Relaxed structures from a DFT study of C on As's site in InAl3As4 (P-43m)

They can include metastable forms and reference structures, such as a clean host or a free molecule. Learned potentials proposed many of the starting structures, and made any amorphous part.

A periodic cell (Al18As23CIn6, charge -1), relaxed in r2SCAN:
48
Lattice="-5.7807 -5.7807 5.7807 -5.7807 5.7807 5.7807 -5.7807 0 -11.5614" pbc="T T T"
As -7.22 -1.441 -10.081
Al -8.641 -0.045 -8.605
As -7.201 1.53 -7.349
As -10.02 -1.595 -7.202
In -5.818 -0.054 -5.796
Al -8.632 2.898 -5.816
In -11.331 -5.568 -5.557
Al -8.91 -3.139 -5.502
C -10.029 -4.264 -4.26
As -7.344 -1.564 -4.296
As -10.064 1.513 -4.285
As -12.974 -1.588 -4.245
Al -11.278 -3.146 -3.137
Al -5.8 -2.889 -2.901
Al -14.398 -0.045 -2.883
Al -8.673 -0.013 -2.902
Al -2.88 0.027 -2.864
Al -11.596 2.897 -2.854
As -7.345 -4.288 -1.57
As -10.06 -1.573 -1.578
As -10.035 4.36 -1.602
As -4.279 -1.502 -1.506
As -7.289 1.514 -1.512
As -15.858 -1.442 -1.447
As -13.145 1.53 -1.436
In -11.583 -0.06 -0.074
Al -8.691 2.943 -0.052
Al -8.676 -2.896 -0.019
In -5.777 0.017 0.014
As -10.081 1.506 1.44
As -10.093 -4.277 1.502
As -7.282 -1.519 1.508
As -13.149 -1.42 1.513
As -7.297 4.297 1.496
As -4.26 1.499 1.553
Al -14.693 0.276 2.643
Al -5.761 -2.902 2.917
Al -11.607 -2.84 2.867
Al -8.682 0.018 2.864
Al -5.778 2.929 2.914
As -7.22 -4.311 4.344
As -10.053 -1.508 4.271
As -7.286 1.509 4.272
In -11.585 0.02 5.737
Al -8.641 -2.892 5.795
In -5.782 -0.025 5.769
Al -8.641 2.922 5.79
As -10.032 1.487 7.272

A periodic cell (Al18As23CIn6, charge +1), relaxed in r2SCAN with forces of up to 0.36 eV/Å left:
48
Lattice="-5.7807 -5.7807 5.7807 -5.7807 5.7807 5.7807 -5.7807 0 -11.5614" pbc="T T T"
As -7.346 -1.527 -9.95
Al -8.754 -0.035 -8.551
As -7.352 1.511 -7.26
As -10.053 4.257 -7.286
As -10.052 -1.618 -7.132
In -5.727 0.026 -5.861
Al -8.719 2.905 -5.705
Al -8.861 -2.904 -5.282
As -7.143 -1.471 -4.311
As -10.118 1.483 -4.233
C -9.868 -3.642 -3.63
Al -11.701 -3.111 -3.113
Al -8.579 -0.003 -2.995
Al -2.925 0.031 -2.931
Al -14.453 0.047 -2.843
Al -11.588 2.888 -2.787
As -9.794 -1.928 -1.945
As -9.999 4.397 -1.633
As -4.237 -1.522 -1.541
As -7.283 1.504 -1.541
As -13.178 1.551 -1.357
In -11.609 -0.149 -0.13
In -5.772 -0.018 -0.051
Al -8.665 2.942 -0.091
Al -8.548 -2.957 -0.018
As -10.021 1.429 1.346
As -10.075 -4.213 1.463
As -7.251 -1.499 1.499
As -13.208 -1.366 1.539
As -4.304 1.462 1.531
As -7.311 4.281 1.491
Al -11.627 -2.823 2.844
Al -11.49 2.847 2.833
Al -5.758 -2.886 2.913
Al -8.664 0 2.85
Al -14.634 0.493 2.875
Al -5.831 2.868 2.874
As -10.051 -1.529 4.232
As -7.326 -4.231 4.28
As -12.916 1.484 4.3
As -7.312 1.497 4.282
In -6.054 5.541 5.594
Al -8.737 -2.887 5.809
In -11.508 -0.072 5.79
In -5.814 -0.019 5.779
Al -8.694 2.872 5.793
As -7.349 -1.495 7.284
As -10.071 1.491 7.302

A periodic cell (Al36As47CIn12, charge -1), relaxed in r2SCAN:
96
Lattice="5.7807 11.5614 5.7807 5.7807 5.7807 -11.5614 -5.7807 11.5614 -5.7807" pbc="T T T"
Al 0.003 14.48 -14.447
As 1.52 15.919 -13.141
Al 2.931 8.668 -11.556
In 0 11.563 -11.554
Al 2.864 14.492 -11.6
In -0.017 17.328 -11.578
Al 2.897 20.231 -11.577
As 4.274 15.832 -10.065
As 1.507 18.837 -10.06
As 4.287 21.608 -10.06
As 4.371 9.973 -10.039
As 1.514 13.064 -10.043
As -1.508 15.824 -10.044
Al 6.07 8.43 -8.904
Al 2.93 5.766 -8.663
Al 2.939 11.505 -8.695
Al 5.788 14.444 -8.676
Al 2.881 17.325 -8.67
Al 0.003 20.217 -8.674
Al 5.788 20.225 -8.664
Al 2.902 23.111 -8.671
Al -2.885 11.547 -8.632
Al -0.04 14.421 -8.62
As 4.36 7.304 -7.373
As 1.517 10.043 -7.288
As 7.285 9.994 -7.342
As 4.272 13.058 -7.301
As 1.489 15.83 -7.269
As 7.292 15.833 -7.282
As 4.263 18.844 -7.286
As 1.503 21.613 -7.282
As 7.292 21.609 -7.272
As 4.276 24.634 -7.291
As -1.592 13.085 -7.203
In 0.007 5.783 -5.781
Al 2.942 8.639 -5.82
Al -2.885 8.699 -5.777
In -0.017 11.548 -5.799
In 5.806 11.531 -5.831
Al 2.888 14.436 -5.777
Al 8.717 14.482 -5.774
In -0.049 17.311 -5.756
In 5.791 17.349 -5.776
Al 2.879 20.22 -5.765
Al 2.887 25.998 -5.767
In -5.55 11.796 -5.549
Al -3.123 14.21 -5.491
As 1.519 7.283 -4.267
As 4.293 10.049 -4.294
As -1.578 10.138 -4.262
As 1.502 13.056 -4.273
As 7.313 13.06 -4.296
As -1.56 15.776 -4.277
As 4.28 15.832 -4.278
As 10.128 15.9 -4.307
As 7.312 18.838 -4.271
As 4.274 21.61 -4.266
C -4.241 13.09 -4.241
As 1.485 18.84 -4.249
Al -3.125 11.833 -3.126
Al -0.038 8.71 -2.917
Al 2.892 11.544 -2.901
Al 5.795 14.438 -2.901
Al -0.016 14.45 -2.884
Al -2.881 17.315 -2.88
Al 2.891 17.331 -2.879
Al 5.795 20.218 -2.894
Al 0.004 2.887 -2.849
Al 2.867 5.725 -2.841
Al 0.006 20.264 -2.846
As -1.565 13.064 -1.565
As -1.517 7.299 -1.516
As 4.261 7.279 -1.509
As 1.497 10.051 -1.508
As 4.275 13.063 -1.518
As 1.502 15.828 -1.496
As 7.295 15.828 -1.507
As -1.508 18.849 -1.509
As 4.271 18.854 -1.505
As 1.525 4.191 -1.411
As 1.474 21.68 -1.432
In -0.015 5.767 -0.017
Al 2.883 8.663 0.008
In -0.038 11.575 -0.039
In 5.786 11.569 0.01
Al 2.897 14.444 0.007
In 0.01 17.356 0.009
As 1.507 7.27 1.509
As 4.279 10.052 1.509
As 1.509 13.053 1.508
As 7.291 13.06 1.531
As 4.289 15.828 1.511
As 1.516 18.859 1.516
Al 2.921 11.556 2.92
Al 2.89 17.333 2.89
As 4.331 13.033 4.332

A periodic cell (Al18As23CIn6, charge -1), relaxed in HSE06:
48
Lattice="-5.7807 -5.7807 5.7807 -5.7807 5.7807 5.7807 -5.7807 0 -11.5614" pbc="T T T"
As -7.225 -1.443 -10.077
Al -8.648 -0.047 -8.607
As -7.206 1.52 -7.348
As -10.028 -1.593 -7.199
In -5.825 -0.052 -5.791
Al -8.633 2.899 -5.817
In -11.329 -5.569 -5.556
Al -8.909 -3.144 -5.504
C -10.035 -4.263 -4.26
As -12.978 -1.584 -4.258
As -7.348 -1.564 -4.29
As -10.06 1.507 -4.288
Al -11.279 -3.141 -3.134
Al -5.8 -2.891 -2.902
Al -14.4 -0.047 -2.885
Al -8.672 -0.011 -2.896
Al -2.875 0.025 -2.862
Al -11.593 2.898 -2.863
As -7.34 -4.289 -1.567
As -10.061 -1.568 -1.571
As -10.048 4.362 -1.594
As -4.279 -1.5 -1.506
As -7.288 1.514 -1.506
As -15.855 -1.445 -1.449
As -13.139 1.523 -1.446
In -11.583 -0.055 -0.075
Al -8.671 -2.894 -0.019
In -5.775 0.018 0.014
Al -8.691 2.946 -0.05
As -10.078 1.503 1.442
As -10.086 -4.28 1.501
As -7.275 -1.515 1.506
As -13.143 -1.423 1.509
As -7.289 4.3 1.493
As -4.265 1.5 1.551
Al -14.693 0.277 2.641
Al -5.763 -2.903 2.917
Al -11.604 -2.846 2.867
Al -8.678 0.017 2.864
Al -5.779 2.929 2.917
As -7.22 -4.307 4.346
As -10.055 -1.504 4.269
As -7.284 1.507 4.274
In -11.581 0.023 5.737
Al -8.646 -2.894 5.792
In -5.78 -0.024 5.769
Al -8.641 2.923 5.788
As -10.031 1.49 7.272

A periodic cell (Al18As23CIn6, net moment 1 μB), relaxed in HSE06:
48
Lattice="-5.7807 -5.7807 5.7807 -5.7807 5.7807 5.7807 -5.7807 0 -11.5614" pbc="T T T"
As -7.222 -1.444 -10.083
Al -8.645 -0.072 -8.61
As -7.216 1.535 -7.362
As -10.024 -1.595 -7.197
In -5.817 -0.062 -5.785
Al -8.643 2.897 -5.813
In -11.329 -5.569 -5.556
Al -8.911 -3.149 -5.496
C -10.035 -4.266 -4.26
As -12.972 -1.586 -4.25
As -7.355 -1.556 -4.294
As -10.06 1.51 -4.283
Al -11.271 -3.147 -3.137
Al -5.803 -2.888 -2.9
Al -14.398 -0.066 -2.881
Al -8.676 -0.01 -2.897
Al -2.877 0.023 -2.862
Al -11.596 2.895 -2.87
As -7.34 -4.29 -1.566
As -10.065 -1.563 -1.575
As -10.05 4.369 -1.604
As -4.278 -1.498 -1.504
As -7.288 1.519 -1.507
As -15.859 -1.444 -1.447
As -13.148 1.536 -1.445
In -11.575 -0.064 -0.065
Al -8.688 2.953 -0.051
Al -8.67 -2.895 -0.022
In -5.78 0.014 0.012
As -10.079 1.517 1.441
As -10.094 -4.267 1.496
As -7.273 -1.516 1.506
As -13.149 -1.416 1.506
As -7.287 4.307 1.495
As -4.259 1.504 1.558
Al -14.695 0.277 2.636
Al -5.762 -2.914 2.917
Al -11.605 -2.838 2.871
Al -8.674 0.01 2.866
Al -5.78 2.929 2.917
As -7.223 -4.306 4.343
As -10.05 -1.502 4.273
As -7.282 1.511 4.274
In -11.58 0.02 5.733
Al -8.641 -2.898 5.794
In -5.781 -0.027 5.768
Al -8.641 2.919 5.786
As -10.022 1.49 7.279

A periodic cell (Al18As23CIn6, charge +1), relaxed in HSE06 with forces of up to 0.13 eV/Å left:
48
Lattice="-5.7807 -5.7807 5.7807 -5.7807 5.7807 5.7807 -5.7807 0 -11.5614" pbc="T T T"
As -7.343 -1.536 -9.945
Al -8.749 -0.033 -8.551
As -10.045 4.262 -7.288
As -7.348 1.506 -7.248
As -10.048 -1.615 -7.135
In -5.716 0.022 -5.866
Al -8.706 2.916 -5.702
Al -8.867 -2.894 -5.281
As -7.14 -1.465 -4.318
As -10.11 1.485 -4.241
C -9.875 -3.651 -3.638
Al -11.702 -3.112 -3.105
Al -8.583 -0.009 -2.994
Al -2.928 0.032 -2.931
Al -14.434 0.05 -2.837
Al -11.583 2.876 -2.785
As -9.799 -1.929 -1.943
As -9.993 4.385 -1.636
As -4.243 -1.515 -1.531
As -7.286 1.504 -1.545
As -13.174 1.56 -1.336
In -11.625 -0.134 -0.118
Al -8.668 2.936 -0.089
Al -8.551 -2.964 -0.025
In -5.782 -0.014 -0.05
As -10.039 1.423 1.34
As -10.078 -4.214 1.463
As -7.257 -1.503 1.493
As -13.202 -1.348 1.546
As -4.311 1.453 1.529
As -7.312 4.282 1.49
Al -11.628 -2.82 2.841
Al -8.667 0.004 2.844
Al -11.488 2.855 2.833
Al -5.755 -2.882 2.91
Al -14.641 0.491 2.883
Al -5.827 2.871 2.873
As -10.05 -1.525 4.228
As -7.326 -4.225 4.278
As -12.911 1.478 4.296
As -7.308 1.493 4.282
In -6.071 5.525 5.578
Al -8.741 -2.887 5.812
In -11.505 -0.074 5.791
In -5.808 -0.017 5.78
Al -8.694 2.87 5.793
As -7.342 -1.495 7.279
As -10.067 1.483 7.304

A periodic cell (Al18As23CIn6, charge -1), relaxed in DD-RSH-CAM with forces of up to 0.11 eV/Å left:
48
Lattice="-5.7807 -5.7807 5.7807 -5.7807 5.7807 5.7807 -5.7807 0 -11.5614" pbc="T T T"
As -7.22 -1.441 -10.081
Al -8.641 -0.045 -8.605
As -7.201 1.53 -7.349
As -10.02 -1.595 -7.202
In -5.818 -0.054 -5.796
Al -8.632 2.898 -5.816
In -11.331 -5.568 -5.557
Al -8.91 -3.139 -5.502
C -10.029 -4.264 -4.26
As -7.344 -1.564 -4.296
As -10.064 1.513 -4.285
As -12.974 -1.588 -4.245
Al -11.278 -3.146 -3.137
Al -5.8 -2.889 -2.901
Al -14.398 -0.045 -2.883
Al -8.673 -0.013 -2.902
Al -2.88 0.027 -2.864
Al -11.596 2.897 -2.854
As -7.345 -4.288 -1.57
As -10.06 -1.573 -1.578
As -10.035 4.36 -1.602
As -4.279 -1.502 -1.506
As -7.289 1.514 -1.512
As -15.858 -1.442 -1.447
As -13.145 1.53 -1.436
In -11.583 -0.06 -0.074
Al -8.691 2.943 -0.052
Al -8.676 -2.896 -0.019
In -5.777 0.017 0.014
As -10.081 1.506 1.44
As -10.093 -4.277 1.502
As -7.282 -1.519 1.508
As -13.149 -1.42 1.513
As -7.297 4.297 1.496
As -4.26 1.499 1.553
Al -14.693 0.276 2.643
Al -5.761 -2.902 2.917
Al -11.607 -2.84 2.867
Al -8.682 0.018 2.864
Al -5.778 2.929 2.914
As -7.22 -4.311 4.344
As -10.053 -1.508 4.271
As -7.286 1.509 4.272
In -11.585 0.02 5.737
Al -8.641 -2.892 5.795
In -5.782 -0.025 5.769
Al -8.641 2.922 5.79
As -10.032 1.487 7.272

A periodic cell (Al18As23CIn6, net moment 1 μB), relaxed in DD-RSH-CAM:
48
Lattice="-5.7807 -5.7807 5.7807 -5.7807 5.7807 5.7807 -5.7807 0 -11.5614" pbc="T T T"
As -7.224 -1.447 -10.082
Al -8.644 -0.073 -8.609
As -7.218 1.539 -7.367
As -10.019 -1.6 -7.199
In -5.817 -0.062 -5.786
Al -8.642 2.898 -5.813
In -11.328 -5.568 -5.554
Al -8.912 -3.15 -5.495
C -10.033 -4.264 -4.258
As -7.359 -1.559 -4.291
As -10.057 1.514 -4.279
As -12.974 -1.59 -4.246
Al -11.27 -3.147 -3.138
Al -5.803 -2.888 -2.9
Al -14.397 -0.067 -2.88
Al -8.676 -0.01 -2.897
Al -2.877 0.023 -2.862
Al -11.597 2.896 -2.869
As -7.343 -4.288 -1.569
As -10.063 -1.567 -1.579
As -10.046 4.367 -1.609
As -4.276 -1.501 -1.508
As -7.291 1.522 -1.51
As -15.858 -1.446 -1.449
As -13.153 1.54 -1.448
In -11.576 -0.064 -0.066
Al -8.688 2.954 -0.052
Al -8.67 -2.895 -0.022
In -5.779 0.014 0.012
As -10.076 1.52 1.443
As -10.092 -4.264 1.499
As -7.276 -1.52 1.51
As -13.155 -1.418 1.511
As -7.29 4.304 1.499
As -4.255 1.506 1.563
Al -14.695 0.278 2.635
Al -5.762 -2.914 2.918
Al -11.605 -2.837 2.87
Al -8.674 0.01 2.865
Al -5.78 2.929 2.917
As -7.225 -4.304 4.34
As -10.046 -1.506 4.27
As -7.286 1.514 4.27
In -11.58 0.02 5.733
Al -8.64 -2.898 5.794
In -5.781 -0.027 5.768
Al -8.641 2.919 5.785
As -10.017 1.493 7.283

A periodic cell (Al18As23CIn6, charge +1), relaxed in DD-RSH-CAM with forces of up to 0.19 eV/Å left:
48
Lattice="-5.7807 -5.7807 5.7807 -5.7807 5.7807 5.7807 -5.7807 0 -11.5614" pbc="T T T"
As -7.343 -1.538 -9.939
Al -8.749 -0.035 -8.549
As -10.04 4.261 -7.289
As -7.352 1.51 -7.248
As -10.043 -1.621 -7.136
In -5.715 0.021 -5.866
Al -8.706 2.919 -5.698
Al -8.869 -2.898 -5.281
As -7.145 -1.469 -4.315
As -10.107 1.489 -4.235
C -9.884 -3.659 -3.646
Al -11.706 -3.115 -3.109
Al -8.586 -0.011 -2.99
Al -2.928 0.035 -2.929
Al -14.431 0.053 -2.833
Al -11.584 2.874 -2.781
As -9.801 -1.935 -1.949
As -9.988 4.382 -1.643
As -4.239 -1.519 -1.535
As -7.29 1.508 -1.548
As -13.174 1.561 -1.33
In -11.612 -0.15 -0.134
In -5.782 -0.014 -0.051
Al -8.671 2.937 -0.089
Al -8.554 -2.959 -0.026
As -10.041 1.422 1.336
As -10.076 -4.208 1.467
As -7.26 -1.506 1.498
As -13.205 -1.343 1.547
As -4.308 1.455 1.533
As -7.317 4.279 1.494
Al -11.631 -2.816 2.838
Al -8.669 0.006 2.842
Al -11.487 2.853 2.831
Al -5.754 -2.882 2.91
Al -14.644 0.491 2.879
Al -5.826 2.873 2.874
As -10.046 -1.529 4.223
As -7.326 -4.221 4.277
As -12.915 1.481 4.292
As -7.311 1.497 4.278
In -6.056 5.537 5.591
Al -8.742 -2.887 5.812
In -11.505 -0.076 5.791
In -5.807 -0.016 5.78
Al -8.692 2.872 5.794
As -7.346 -1.496 7.282
As -10.063 1.485 7.307
